Simulation summary

| Compound | Case | Theory | Mean bond length from Ru to the ligand's alcohol O [Å] | avg. d(Ru–O_carboxyl) [angstrom] | Mean Ru–O(water) bond distance [angstrom] | Count of donated hydrogen bonds to outer-sphere water | Number of hydrogen bonds donated to the solute by outer-shell water molecules |
|---|---|---|---|---|---|---|---|
| [Ru(C6H5O7)(H2O)3]⁰(aq) | octahedral, doublet, ligand bound by 1 alcohol O and 2 carboxyl O, protonated at carboxyl O; ligand, in any protonation state: citrate | B3LYP-D4/C-PCM with 12 explicit outer waters | 1.935 | 2.046 | 2.099 | 7 | 5 |